titanium tantalum carbide (TiTaC<sub>2</sub>) (P4/mmm, tetragonal) / r2SCAN / calculated band gap 0.00 eV
barium strontium titanium oxide (BaSr<sub>7</sub>Ti<sub>8</sub>O<sub>24</sub>) (Pm-3m, cubic) / HSE06 / calculated band gap 3.32 eV